First-principles data

PBEsol gives Ir substituting for Co in CoNi (space group P-6m2) (1 in 18) a ΔE_sub of 0.23 eV.

PBEsol predicts that an ultrathin sheet of Al3Ga5Te4Se2S2 (remark: doubtful) has an E_vac − E_CBM of 4.04 eV.

PBEsol gives a (10-10)-oriented film of CaMg2 (about 11 Å thick, with Y for the outermost Ca) a work function φ of 3.40 eV.

optB88-vdW predicts that the neutral point defect v_Si (site 5 of 5) in Sn3Si5 (space group #160) (32-atom cell, Si-rich) (remark: doubtful: it includes the strain energy of another functional's geometry) has a formation energy of 1.11 eV.

PBEsol predicts that Cs2GeCS(11-20) (space group #187) (5.4 Å film) (remark: doubtful: the cells may differ in a second way, such as a distortion that only some of them made, so their differences needn't come from the stated change) has a mean density of states in a window of roughly ±0.2 eV centred on E_F of 1.043 states/eV per atom.

HSE06@PBE predicts that In2Al2S5O(100) (space group #5) (18.1 Å film) has an ionization potential (IP) of 6.31 eV.

PW91 gives the neutral point defect v_Ti (site 3 of 3) in Ti2GeSi3 (space group #21) (24-atom cell, from the pure elements) (remark: doubtful: it includes the strain energy of another functional's geometry) a formation energy of 3.55 eV.

r2SCAN predicts that GeSi4 (space group #166) has a calculated largest eigenvalue gap in the neighborhood of the Fermi level of 0.745 eV and a calculated E_LUMO − E_HOMO of 0.745 eV. Experiment gives Si0.8Ge0.2 (alloy, amorphous) an optical gap of 1.62 eV (film, hydrogenated (a-Si1-xGex:H), glow discharge).

PBE predicts that the (100) surface of stishovite (SiO2) (space group P42/mnm) (10.6 Å film) has a ⟨d_NN⟩ of 1.749 angstrom, a slab thickness between the outermost nuclei of 10.27 angstrom and a separation of the closest pair of atoms of 1.698 angstrom.

PBE gives CSi3 (space group #143) a crystal density of 2.682 g/cm³, a ⟨d_NN⟩ of 1.943 angstrom, an a of 5.994 angstrom, a c-axis length of 5.746 angstrom and an average nearest-neighbor distance around C (CN = 4) of 1.895 angstrom.

PBEsol gives the point defect B_Ga in GaAl3N4 (space group #156) (1 in 4) an a of 3.094 angstrom, a c-axis length of 9.946 angstrom, a mean dopant–neighbour distance over the 4 closest atoms of 1.665 angstrom and a lattice volume change on a per-atom basis of -3.595 %.

PBEsol predicts that TiTaSi4(010) (space group #38) (3.5 Å film) has a mean density of states in a window of roughly ±0.2 eV centred on E_F of 0.984 states/eV per atom.

PBE gives AgCo3(111) (space group #221) (4.3 Å film) a work function φ of 4.83 eV.

HSE06@PBE gives HfSnO4(110) (space group #12) (11.3 Å film) an ionization potential (IP) of 8.63 eV.

PBEsol predicts that a (101)-oriented film of RbInTe2 (about 8 Å thick, with Au for the outermost Rb) has a calculated electronic band gap of 1.18 eV.

PBE gives Si5C4Sn (space group #1) an a of 3.297 angstrom, a b-axis lattice constant of 4.746 angstrom, a c-axis length of 8.945 angstrom, a crystal density of 3.844 g/cm³, a ⟨d_NN⟩ of 1.876 angstrom and an average nearest-neighbor distance around Sn (CN = 3) of 2.184 angstrom.

PBE predicts that the (001) surface of diamond cubic Si (space group Fd-3m) (6.8 Å film, hydrogen-capped) has an ionization potential (IP) of 5.30 eV.

PBEsol gives Ru5Rh2(100) (space group #12) (4.4 Å film) a work function φ of 4.81 eV.

BLYP predicts that rutile-type tungsten dioxide(100) (7.4 Å film) (remark: doubtful: it includes the strain energy of another functional's geometry) has a surface energy σ of 1.50 J/m².

PBEsol gives the point defect La_Hf in HfWO4 (space group #123) (1 in 4) an a of 3.575 angstrom, a c-axis length of 4.947 angstrom, a mean dopant–neighbour distance over the 8 closest atoms of 2.379 angstrom and a lattice volume change on a per-atom basis of 3.804 %.

r2SCAN+D3(BJ) gives the (11-20) surface of Cd2Zn2SeTe3 (space group R3m) (11.1 Å film) an E_vac − E_CBM of 3.91 eV.

PW91 predicts that hexagonal tantalum disilicide(0001) (4.4 Å film) (remark: doubtful: it includes the strain energy of another functional's geometry) has a surface energy σ of 2.18 J/m².

BLYP predicts that MnCoSi(100) (space group #62) (11.2 Å film) (remark: doubtful: it includes the strain energy of another functional's geometry) has a surface energy σ of 1.81 J/m².

LDA gives rock salt zirconium nitride a mean density of states in a window of roughly ±0.4 eV centred on E_F of 0.309 states/eV per atom.

r2SCAN+D3(BJ) predicts that In2SbI (space group #186) has a mean atomic volume of 40.4 Å³/atom.

PBE+D3(BJ) predicts that Ta2S5 (space group C2/m) (remark: doubtful) has a mean density of states in a window of roughly ±0.2 eV centred on E_F of 0.152 states/eV per atom.

LDA predicts that a neutral O interstitial in InGaO3 (space group R3c) (40-atom cell, from the pure elements) (remark: doubtful: it includes the strain energy of another functional's geometry) has a formation energy of 1.63 eV.

PBE gives a (010)-oriented film of TaMo (about 14 Å thick ({110} on the underlying cubic axes)) a calculated electronic band gap of 0.00 eV.

r2SCAN+D3(BJ)-ATM gives the (0001) surface of corundum V2O3 (space group R-3c) (4.7 Å film) (remark: doubtful: the result may owe much to the strain of another method's geometry) a magnetization M of 0.80 μB per atom.

PBE predicts that the point defect Mg_Cd in wurtzite cadmium sulphide (space group #186) (1 in 18) has a ΔE_sub of -1.53 eV.

LDA predicts that In5N2P2As(100) (space group #119) (5.9 Å film) has an E_vac − E_CBM of 4.91 eV.

PBE+D3(BJ) gives TiSn2SSe5 (space group #8) a mean density of states in a window of roughly ±0.2 eV centred on E_F of 0.254 states/eV per atom.